DFT results

Q: What does r2SCAN give for TiNi3 in I4/mmm (remark: doubtful: it includes the strain energy of another functional's geometry)?
A: The formation energy is -0.40 eV/atom.
Experiment gives TiNi3 (D024, P63/mmc) a formation enthalpy of -140 kJ/mol.